Y2NiZn intermetallic [#11], +1.6% uniaxial strain along [001]
functional: MACE-MPA-0 (machine-learned potential)
atomic volume: 21.8 Å³ per atom

niobium(II) sulfide [#187], +2.25% biaxial strain in the (0001) plane
functional: DFT (LDA)
mean density of states in a window of roughly ±0.2 eV centred on EF: 0.615 states/eV per atom
mean Fermi velocity ⟨vF⟩: 5.575 10⁵ m/s
strain energy Es: 14.56 meV/atom
mean in-plane stress σ∥ (positive = tensile): 7.068 GPa